{"compound": "CsGeO6I", "space_group": "P312", "method": "r²SCAN", "m_e* [mₑ]": 0.62}
{"compound": "HgAgNaGeSSe3", "space_group": "P1", "method": "LDA", "remark": "doubtful: the gap is so narrow that the bands may be inverted", "m_e* [mₑ]": 0.10}
{"compound": "ScSbSe3", "space_group": "P2_1/m", "method": "TASK", "m_e* [mₑ]": 0.72}
{"compound": "ZrCs2Br6", "space_group": "P-3m1", "method": "rMGGAC", "remark": "doubtful", "m_e* [mₑ]": 2.46}
{"compound": "FrRbAg2TeSe", "space_group": "C2/m", "method": "SG4", "remark": "doubtful: the gap is so narrow that the bands may be inverted", "m_e* [mₑ]": 0.04}
{"compound": "Ag4SrBa3Se6", "space_group": "Cm", "method": "r²SCAN", "m_e* [mₑ]": 0.21}
{"compound": "Al2GaB2N5", "space_group": "Imm2", "method": "LDA", "m_e* [mₑ]": 0.42}
{"compound": "Ba3Ga2WO9", "space_group": "P-3m1", "method": "LDA", "remark": "doubtful", "m_e* [mₑ]": 1.42}
{"compound": "Al2In3P2As3", "space_group": "R3m", "method": "PBEsol", "m_e* [mₑ]": 0.05}
{"compound": "Zn2MgSSe2", "space_group": "I-4m2", "method": "PBEsol", "m_e* [mₑ]": 0.15}
{"compound": "ScSr2SbO6", "space_group": "C2/m", "method": "HSE06", "m_e* [mₑ]": 0.58}
{"compound": "SnSrAg2Cl6", "space_group": "R3", "method": "r²SCAN", "m_e* [mₑ]": 1.19}
{"compound": "MnCd2I6", "space_group": "P-31m", "method": "rVV10", "remark": "doubtful", "m_e* [mₑ]": 0.33}
{"compound": "RbClF", "space_group": "I4/mmm", "method": "r²SCAN", "m_e* [mₑ]": 1.77}
{"compound": "Zn3Ca2S4Te", "space_group": "R3m", "method": "PBEsol", "remark": "doubtful: the gap is so narrow that the bands may be inverted", "m_e* [mₑ]": 0.20}
{"compound": "Cd6S3Se2Te", "space_group": "P3m1", "method": "HISS", "m_e* [mₑ]": 0.16}
{"compound": "K2CdThS4", "space_group": "P2/m", "method": "EV93", "m_e* [mₑ]": 1.04}
{"compound": "Al5NP3As", "space_group": "R3m", "method": "r²SCAN", "m_e* [mₑ]": 0.23}
{"compound": "Al5P3As2", "space_group": "R3m", "method": "PBEsol", "m_e* [mₑ]": 0.32}
{"compound": "SnAlMn", "space_group": "I4mm", "method": "BEEF-vdW", "m_e* [mₑ]": 1.00}
{"compound": "Ga4SeSTe4", "space_group": "P1", "method": "r²SCAN", "m_e* [mₑ]": 0.32}
{"compound": "Ag2BaSiSe2Te2", "space_group": "C2", "method": "r2SCAN+D3(BJ)-ATM", "m_e* [mₑ]": 0.43}
{"compound": "HfSr2Se4", "space_group": "I4/mmm", "method": "r²SCAN", "remark": "doubtful", "m_e* [mₑ]": 0.23}
{"compound": "AgLaPbSeTe2", "space_group": "Cmcm", "method": "BLYP", "m_e* [mₑ]": 0.31}
{"compound": "KNaHfF6", "space_group": "P312", "method": "PBEsol", "m_e* [mₑ]": 0.62}
{"compound": "CsNa2SbSe3S", "space_group": "Cm", "method": "r2SCAN+SOC", "m_e* [mₑ]": 0.88}
{"compound": "Bi2MgCaRb2", "space_group": "P-4m2", "method": "r2SCAN+D3(BJ)", "m_e* [mₑ]": 0.13}
{"compound": "Li2MgZnN2", "space_group": "R3m", "method": "optB88-vdW", "m_e* [mₑ]": 0.17}
{"compound": "PtBa2O4", "space_group": "Pbam", "method": "TASK", "m_e* [mₑ]": 6.04}
{"compound": "ZrPbAg2S2Se2", "space_group": "C2", "method": "HSE06", "remark": "doubtful: it relaxed to a cell whose proportions differ from the given one's by over 8%", "m_e* [mₑ]": 0.60}
{"compound": "AlNaSe2", "space_group": "R3m", "method": "PBEsol", "m_e* [mₑ]": 0.40}
{"compound": "GaCdCuS3", "space_group": "Cm", "method": "LDA", "m_e* [mₑ]": 0.11}